| compound | space group | case | lab value | theory | result |
|---|---|---|---|---|---|
| Ga4Al3N3As4 | Imm2 | +1% biaxial strain in the (010) plane | - | DFT-PBEsol | energy difference ΔE with respect to the unstrained lattice 1.793 meV atom⁻¹; average of the two in-plane principal stresses (tension taken as positive) 1.802 GPa |
| ordered MgSe0.125Te0.875 | Pmm2, No. 25 | - | - | PET-OMat-S+D3(BJ) (machine-learned potential) | polycrystalline shear modulus in the Voigt-Reuss-Hill approximation 10.31 GPa; Hill-averaged Young's modulus 28.39 GPa; polycrystalline Poisson's ratio ν (Hill average) 0.377; longitudinal sound velocity vl (polycrystalline) 3.714 km s⁻¹; transverse elastic wave velocity in the polycrystal 1.652 km s⁻¹; Debye temperature (elastic) 174.7 K |
| B1 ZnO | - | - | ZnO (P63mc): Young's modulus = 125 GPa (polycrystal, 298 K); ZnO (wurtzite, P63mc): shear modulus = 45.55 GPa (single crystal, 293 K, Hill average from single-crystal constants, ultrasonic pulse) | DFT (LDA) | polycrystalline shear modulus in the Voigt-Reuss-Hill approximation 92.03 GPa; Hill-averaged Young's modulus 242.2 GPa; elastic constant C11 332.9 GPa; elastic constant C12 161.8 GPa; elastic constant C44 96.61 GPa |
| Ba1 La1 P2 Pd2 | P-3m1, No. 164 | - | - | SevenNet-l3i5 (machine-learned potential) | V/N 23.1 Å³ per atom |